DFT results

Q: What does rev-vdW-DF2 give for the band of the twist of CH2 bonded to C and Si (mixed with the rock of CH3 bonded to C; the higher in wavenumber of 2 such; one mode per cell) at the reacting site after the step O-H* + Si(nPr)(OMe)3 → O-Si(nPr)(OMe)2* + MeOH on α-cristobalite SiO2(101) with 4.9 single silanols per nm² (1.6 nm² cell) (remark: not checked against measurements; the product may have lower forms)?
A: The infrared intensity (per cell, field normal to the surface) is 0.0 km/mol.

Task: estimate the transition-state theory on rev-vdW-DF2//r2SCAN+rVV10 result for the reaction Si-H* + Si3H8 → Si-SiH3* + SiH3(SiH3) on Si(100)-(2×1):H with one H per dimer atom (1.18 nm² cell, gas at 10 Pa) (remark: this method missed its lab check on sticking probabilities).
Answer: Arrhenius activation energy of the reaction from the adsorbed state (250 °C) 2.08 eV, log10 of the rate constant of the reaction from the adsorbed state in s⁻¹ (250 °C) -7.3, log10 of the reverse rate constant in s⁻¹ (250 °C) -8.5 and log10 of the reaction probability per collision (250 °C) -21.0

Task: estimate the PBEsol at r2SCAN's lattice result for a F-on-O substitution neighboring an interstitial H atom (F_O–H_i) in HfO2 (hafnium oxide) in Pca2_1 (charge 0, at a 3-fold site of O, C1 symmetry, local vibrational mode: the 3rd highest of 3).
Answer: harmonic wavenumber 1035 cm-1

Q: What does hybrid DFT (HSE06) give for a Hf-on-In substitution neighboring a Li-on-Zn substitution (HfIn–LiZn) in InGaZnO4 (IGZO) in P2/m (with its cations ordered, in its lowest form at each charge) (remark: the supercell may bias an open shell's anisotropy; not checked against measurements)?
A: The change in formation energy at a hydrostatic volume change of -1.5% (charge +1, Fermi level at the valence band top) is -23 meV, the change in formation energy at a hydrostatic volume change of +1.5% (charge +1, Fermi level at the valence band top) is 11 meV, the change in formation energy at -2% biaxial strain in the (001) plane (charge +1, Fermi level at the valence band top) is -50 meV, the change in formation energy at +2% biaxial strain in the (001) plane (charge +1, Fermi level at the valence band top) is 41 meV, the change in formation energy at -1% strain under uniaxial stress along [100] (charge +1, Fermi level at the valence band top) is 7 meV and the change in formation energy at +1% strain under uniaxial stress along [100] (charge +1, Fermi level at the valence band top) is -9 meV.

Q: What does r2SCAN+rVV10//rev-vdW-DF2 give for the reaction CH3C(C)CH* → CH3CC* + CH* on Ni(111) (remark: the same calculation in rev-vdW-DF2 missed its lab check)?
A: The activation barrier from the adsorbed reactant is 0.96 eV.

Task: estimate the r2SCAN+rVV10 result for a parallel bilayer of InSe sliding from AbbA BccB to AbbA CaaC stacking (at +1% biaxial strain, sites lettered from the bottom, anions in capitals) (remark: not checked against measurements).
Answer: energy of a shear domain wall (Frenkel-Kontorova model) 0.666 eV/nm, energy of a tensile domain wall (Frenkel-Kontorova model) 1.107 eV/nm and width of a tensile domain wall (Frenkel-Kontorova model) 5.80 nm

Task: estimate the harmonic transition-state theory on optB88-vdW//rev-vdW-DF2 result for the decomposition of surface-bound CH3C(CH)CH3 to surface-bound CH3C(C)CH3 and hydrogen adatom on Ru(10-11) (remark: the same calculation in rev-vdW-DF2 missed its lab check on barriers).
Answer: log10 of the forward rate constant in s⁻¹ (200 °C) 12.3, log10 of the forward rate constant in s⁻¹ (300 °C) 12.5, log10 of the forward rate constant in s⁻¹ (400 °C) 12.7 and log10 of the backward rate constant in s⁻¹ (300 °C, per site at unit coverages) 6.7

Q: What does HSE06 on r2SCAN+rVV10 geometries give for an unsupported (101) thin film of I41/amd anatase TiO2 with a thickness of 2 metal-atom layers (bare) (remark: this method missed its lab check; the k-mesh can miss a band edge)?
A: The ionisation energy (from the bulk band edge, mean of both faces) is 8.24 eV.

Q: What does r2SCAN ΔSCF on r2SCAN+rVV10 geometries give for a Zr atom (in C6H18N3Zr; bonded to 3 N, and to 2 O of the surface) of the adsorbed product of the step O-H* + Zr(NMe2)4 → O-Zr(NMe2)3* + HNMe2 on ZrO2(-111) (monoclinic, hydroxylated, bridging OH at 4.5 nm⁻²) (coverage 0.75 per nm²) (remark: its lab check passed, but had no case like this; its calibration, in a metal, may not carry over; the product may have lower forms; less sure for a transition metal in a compound)?
A: The core-level Zr 3d5/2 binding energy (from the vacuum level of the adsorbate-free surface, calibrated to one measured line) is 185.26 eV.

Q: What does r2SCAN+rVV10 give for the removal of one surface atom as MoBr(g) on initially bare Mo(110), after adsorbing 10.7 Br per nm² (0.84 nm² cell) (remark: not checked against measurements; an upper bound)?
A: The removal energy (at the easiest site found, with any ligands taken from the surface) is 5.59 eV.

Q: What does r2SCAN on HSE06 geometries give for a Hf-on-Al substitution (HfAl) in alpha-alumina (charge 0, spin 1/2, about C3 symmetry, nucleus: Al with 6 O at 1.82 to 1.99 Å, 2.91 Å from the atom with the most spin, mean of 3 alike) (remark: the isotropic part lacks core polarization)?
A: The isotropic ²⁷Al hyperfine coupling a is 13.1 MHz and the axial ²⁷Al hyperfine coupling b (A∥ = a + 2b) is 0.46 MHz.

Q: What does r2SCAN ΔSCF on r2SCAN+rVV10 geometries give for a surface Mg atom (bonded to 5 O, and to O of the adsorbate; level with the adsorbate-free surface's top heavy atom; one of 2 alike) beside intact adsorbed H2O2 on bare MgO(100) (coverage 0.71 per nm²)?
A: The core-level Mg 2p3/2 binding-energy shift (relative to the substrate's own line) is 0.84 eV, the initial-state part of the Mg 2p3/2 shift (relative to the substrate's own line) is 0.60 eV and the final-state (screening) part of the Mg 2p3/2 shift (relative to the substrate's own line) is 0.24 eV.

Q: What does HSE06 on r2SCAN geometries give for an O atom (bonded to 1 In and 2 Zn at 1.86 to 2.06 Å) in amorphous In-Ga-Zn-O (In:Ga:Zn = 4:2:3) (defect-free, quenched sample 3) (remark: such values missed their lab check; a learned potential made the glass; the sign means little, as η is near 1)?
A: The quadrupole coupling C_Q of ¹⁷O is -3.72 MHz.

Q: What does B2GP-PLYP-D3(BJ)//ωB97X-D3(BJ) give for the gas-phase dissociative electron attachment e⁻ + SiHMe(OEt)2 → SiHMe(OEt) + OEt⁻ (remark: not checked against measurements)?
A: The thermochemical threshold energy at 0 K is 3.48 eV.

Q: What does rev-vdW-DF2 give for cyclo[CCCH2CCHCHCHCH] on the Si termination of PtSi(011) (axis setting b < a < c) (remark: this method missed its lab check)?
A: The formation energy (against CH4(g) and H2(g)) is 10.03 eV.

Q: What does PBEsol ΔSCF on r2SCAN geometries give for a Ti atom (bonded to 1 O at 2.05 Å and 5 N at 2.08 to 2.12 Å; bonded to the added O; 2.1 Å into the electrode from the electrode's outer plane) at O on N's site (in the electrode's outer plane) in a stack of amorphous HfO2 layer between (001)-oriented TiN electrodes (remark: atoms' shifts narrowly missed their lab check; one small model of the interface; the stack has a lower, rebuilt form)?
A: The core-level Ti 2p3/2 binding energy (from the Fermi level, calibrated to one measured line) is 455.64 eV, the core-level Ti 2p binding-energy shift (relative to the mean line inside the electrode without the defect) is 0.03 eV, the initial-state part of the Ti 2p shift (relative to the mean line inside the electrode without the defect) is 0.09 eV and the final-state (screening) part of the Ti 2p shift (relative to the mean line inside the electrode without the defect) is -0.06 eV.

Task: estimate the optB86b-vdW on r2SCAN geometries result for Ge migration by the vacancy mechanism in NiAl in Pm-3m (on Ni's site, paired with a vacancy of Ni) (remark: not checked against measurements; an upper bound; activation energies built on it missed their lab check).
Answer: migration barrier (in all three dimensions) 2.53 eV and top of the highest hop in which the guest moves (above the lowest guest-vacancy pair) 1.81 eV

Task: estimate the ωB97X-D3(BJ) result for gaseous TiCl3(O2CH) (name: trichloro(formato)titanium).
Answer: zero-point energy 0.779 eV, lowest harmonic wavenumber 50 cm-1 and highest harmonic wavenumber 3125 cm-1

Q: What does rev-vdW-DF2//r2SCAN+rVV10 give for MoO2Cl2 adsorbed on a full inhibitor layer of acetylacetone (enol) (bound by Hacac → C5H7O2* + ½ H2; 3.4 per nm²), less one molecule per cell, on clean TiN(100) surface (1.78 nm² cell) (remark: not checked against measurements; it binds more strongly between the inhibitors; the adsorbed precursor is ionized, so this holds only at about one per cell)?
A: The molecular adsorption energy (negative if bound) is -0.86 eV.

Task: estimate the optB88-vdW//rev-vdW-DF2 result for H loss from hfac* to give CF3C(O)CC(CF3)O* and H* on the (111) surface of copper (hfac: hexafluoroacetylacetonate) (remark: the same calculation in rev-vdW-DF2 missed its lab check).
Answer: activation barrier from the adsorbed reactant 1.26 eV

Task: estimate the hybrid DFT (HSE06) result for an interstitial Ti atom (Ti_i) in β-silicon nitride (charge +1, spin 3/2, about S6 symmetry).
Answer: net spin on all the N atoms 0.38 electrons, net spin on all the Si atoms 0.24 electrons and net spin on all the Ti atoms 2.38 electrons

Task: estimate the HSE06 on r2SCAN geometries result for a Ga atom (neighbours O at 1.85, 1.88, 1.91 and 1.97 Å; nearest metal Ga at 3.08 Å; 3.93 Å from the defect) at an O vacancy (charge +1; the missing O was bonded to 3 Ga; nearest metals Ga at 1.6 Å, Ga at 1.8 Å, Ga at 1.9 Å, Ga at 3.3 Å and Zn at 3.5 Å) in a-GaZnO (Ga:Zn = 2:1) (remark: a learned potential made the glass; it may ionize in a larger cell; this form is never the stable one in HSE06).
Answer: net s spin on the atom (in its PAW sphere) 0.011 electrons, net p spin on the atom (in its PAW sphere) 0.006 electrons and net d spin on the atom (in its PAW sphere) 0.000 electrons

Q: What does optB88-vdW//rev-vdW-DF2 give for Zn(C2H5)(acac) on Ir(111) (acac: acetylacetonate) (remark: the same calculation in rev-vdW-DF2 missed its lab check)?
A: The adsorption energy (negative if bound) is -2.51 eV and the formation energy (against Zn(s), CH4(g), H2O(g) and H2(g)) is 4.27 eV.

Q: What does scalar-relativistic r2SCAN give for an isolated pair of neutral As and Au atoms (lowest electronic state found, relative to the separate atoms) (remark: not checked against measurements)?
A: The interaction energy (0.8 Å apart) is 549.5 eV, the interaction energy (0.9 Å apart) is 339.9 eV, the interaction energy (1 Å apart) is 212.3 eV, the interaction energy (1.1 Å apart) is 131.7 eV, the interaction energy (1.2 Å apart) is 81.45 eV and the interaction energy (1.3 Å apart) is 50.19 eV.

Q: What does binary-encounter-Bethe (BEB) theory on Hartree-Fock orbitals with an ωB97M-V threshold give for gaseous Cu(OAc) (name: (acetato)copper) (remark: not checked against measurements; its ionization threshold is unsure; Hartree-Fock's electronic state may differ from DFT's)?
A: The total electron-impact ionization cross section at 70 eV is 9.84 Å², the total electron-impact ionization cross section at 100 eV is 10.3 Å², the total electron-impact ionization cross section at 200 eV is 9.23 Å², the total electron-impact ionization cross section at 500 eV is 6.15 Å² and the total electron-impact ionization cross section at 1000 eV is 3.96 Å².

Task: estimate the scalar-relativistic ωB97M-V result for an isolated pair of neutral In and Sb atoms (lowest electronic state found, head-on collision, by centre-of-mass energy) (remark: not checked against measurements).
Answer: distance of closest approach (at 1 eV) 2.136 Å, distance of closest approach (at 3 eV) 1.997 Å, distance of closest approach (at 10 eV) 1.765 Å, distance of closest approach (at 30 eV) 1.515 Å, distance of closest approach (at 100 eV) 1.236 Å and distance of closest approach (at 300 eV) 0.992 Å

Q: What does RPBE//rev-vdW-DF2 give for CH3CHO adsorbed on the Al/Rh-terminated RhAl(110) surface (remark: the same calculation in rev-vdW-DF2 missed its lab check)?
A: The adsorption energy (negative if bound) is -0.09 eV and the formation energy (against CH4(g), H2O(g) and H2(g)) is 2.61 eV.